Computed values

Crystal & Space group & System & Theory & Remark & Result \\
\hline
anatase TiO$_{2}$ & - & $\mathrm{Y_{Ti}}$-$\mathrm{Al_{Ti}}$ complex, lowest-energy configuration for each charge state & r2SCAN meta-GGA & not checked against measurements & defect relaxation volume for q = 0 14.9 Å³; biaxial strain coefficient of the formation energy, (001) plane, tensile strain positive, charge state q = 0 -6 meV/%; strain derivative of the defect formation energy for uniaxial stress along [100] (tensile strain positive), charge state 0, minimum over defect orientations -43 meV/%; highest slope of formation energy vs. tensile strain among defect orientations, uniaxial stress along [100], charge 0 39 meV/% \\
zinc blende AlAs & - & $\mathrm{Cu_{Al}}$ center, lowest-energy configuration for each charge state & r2SCAN meta-GGA & not checked against measurements & relaxation volume for q = -1, E$_{F}$ at the VBM -3.6 Å³; relaxation volume (charge state -1, electron reservoir at the CBM) -0.5 Å³; lowest (most negative or least positive) strain derivative of the formation energy among defect orientations, (001) biaxial tension, charge state -1, Fermi level at the valence band maximum -41 meV/%; largest (most positive) strain derivative of the formation energy among defect orientations, (001) biaxial tension, charge state -1, Fermi level at the valence band maximum 48 meV/%; rate of change of the formation energy with uniaxial-stress tensile strain along [110], q = -1, Fermi energy at the valence band edge, lowest value over orientations -20 meV/%; max ∂E$_{form}$/∂ε for [110] uniaxial stress, tension positive, maximum taken over orientations, charge state q = -1, ε$_{F}$ = VBM 23 meV/% \\
wurtzite ZnO & - & $\mathrm{Na_{Zn}}$-$\mathrm{Ag_{Zn}}$ complex, lowest-energy configuration for each charge state & r2SCAN meta-GGA & not checked against measurements & relaxation volume for q = -1, E$_{F}$ at the VBM 9.9 Å³; relaxation volume (charge state -1, electron reservoir at the CBM) 8.2 Å³; formation energy shift per percent of tensile biaxial (001) strain, q = -1, at E$_{F}$ = E$_{V}$ -77 meV/%; rate of change of the formation energy with uniaxial-stress tensile strain along [100], q = -1, Fermi energy at the valence band edge, lowest value over orientations -25 meV/%; max ∂E$_{form}$/∂ε for [100] uniaxial stress, tension positive, maximum taken over orientations, charge state q = -1, ε$_{F}$ = VBM -18 meV/% \\
monoclinic HfO$_{2}$ & P2$_{1}$/c, #14 & $\mathrm{Sr_{Hf}}$-$\mathrm{Sn_{Hf}}$ complex, lowest-energy configuration for each charge state & HSE06 hybrid DFT & not checked against measurements & relaxation volume for q = -2, E$_{F}$ at the VBM 15.7 Å³; relaxation volume (charge state -2, electron reservoir at the CBM) 15.6 Å³; formation energy shift per percent of tensile biaxial (001) strain, q = -2, at E$_{F}$ = E$_{V}$ -285 meV/%; strain coefficient of the formation energy for uniaxial stress along [100], tension positive, charge state q = -2, E$_{F}$ = VBM -169 meV/% \\
rutile SnO$_{2}$ & P4$_{2}$/mnm, #136 & $\mathrm{Ar_{i}}$ center, in the lowest-lying minimum on its diffusion path & HSE06 hybrid DFT & not checked against measurements & defect relaxation volume for q = 0 13.4 Å³ \\
HfSiO4 & I41/amd & Al on Si's site next to P on Si's site, in its lowest form at each charge & HSE06 hybrid DFT & not checked against measurements & relaxation volume for q = +1, E$_{F}$ at the VBM 3.5 Å³; relaxation volume (charge state +1, electron reservoir at the CBM) 7.5 Å³ \\
c-BN & - & $\mathrm{Pd_{i}}$ center, in the lowest-lying minimum on its diffusion path & r2SCAN meta-GGA & not checked against measurements & defect relaxation volume for q = 0 22.8 Å³ \\
4H-SiC & P6$_{3}$mc, #186 & $\mathrm{V_{C}}$-$\mathrm{Ge_{Si}}$ complex, lowest-energy configuration for each charge state & DD-r²SCAN & not checked against measurements & relaxation volume for q = +1, E$_{F}$ at the VBM 1.1 Å³; relaxation volume (charge state +1, electron reservoir at the CBM) 1.6 Å³; formation energy shift per percent of tensile biaxial (001) strain, q = +1, at E$_{F}$ = E$_{V}$ -44 meV/%; rate of change of the formation energy with uniaxial-stress tensile strain along [100], q = +1, Fermi energy at the valence band edge, lowest value over orientations -37 meV/%; max ∂E$_{form}$/∂ε for [100] uniaxial stress, tension positive, maximum taken over orientations, charge state q = +1, ε$_{F}$ = VBM 21 meV/% \\
zinc blende GaSb & - & $\mathrm{V_{Sb}}$-$\mathrm{Zn_{Ga}}$ complex, lowest-energy configuration for each charge state & DD-r²SCAN & not checked against measurements & relaxation volume for q = +2, E$_{F}$ at the VBM 26.0 Å³; relaxation volume (charge state +2, electron reservoir at the CBM) 72.5 Å³; formation energy shift per percent of tensile biaxial (001) strain, q = +2, at E$_{F}$ = E$_{V}$ -103 meV/%; rate of change of the formation energy with uniaxial-stress tensile strain along [110], q = +2, Fermi energy at the valence band edge, lowest value over orientations -58 meV/%; max ∂E$_{form}$/∂ε for [110] uniaxial stress, tension positive, maximum taken over orientations, charge state q = +2, ε$_{F}$ = VBM -42 meV/% \\
ordered Hf$_{0.5}$Zr$_{0.5}$O$_{2}$ & Pc, #7 & $\mathrm{La_{Hf}}$-$\mathrm{C_{O}}$ complex, ordered phase of the alloy, minimum-energy defect configuration at each q & DD-r²SCAN & the pair may not be bound; not checked against measurements & relaxation volume for q = -3, E$_{F}$ at the VBM 25.1 Å³; relaxation volume (charge state -3, electron reservoir at the CBM) 18.7 Å³; formation energy shift per percent of tensile biaxial (001) strain, q = -3, at E$_{F}$ = E$_{V}$ -443 meV/%; strain coefficient of the formation energy for uniaxial stress along [100], tension positive, charge state q = -3, E$_{F}$ = VBM -54 meV/% \\
zinc blende CdTe & F$\bar{4}$3m, #216 & $\mathrm{V_{Cd}}$ center, lowest-energy configuration for each charge state & DD-r²SCAN & not checked against measurements & defect relaxation volume for q = 0 -7.7 Å³; (dE_f/dε_∥)_min over orientations, (001) biaxial strain, tension positive, q = 0 -14 meV/%; (dE_f/dε_∥)_max over orientations, (001) biaxial strain, tension positive, q = 0 68 meV/%; strain derivative of the defect formation energy for uniaxial stress along [110] (tensile strain positive), charge state 0, minimum over defect orientations -7 meV/%; highest slope of formation energy vs. tensile strain among defect orientations, uniaxial stress along [110], charge 0 53 meV/% \\
monoclinic ZrO$_{2}$ & P2$_{1}$/c, #14 & $\mathrm{Sc_{Zr}}$-$\mathrm{F_{O}}$ complex, lowest-energy configuration for each charge state & DD-r²SCAN & not checked against measurements & defect relaxation volume for q = 0 -0.2 Å³; biaxial strain coefficient of the formation energy, (001) plane, tensile strain positive, charge state q = 0 18 meV/%; strain derivative of the defect formation energy under uniaxial tension along [100], charge state 0 -8 meV/% \\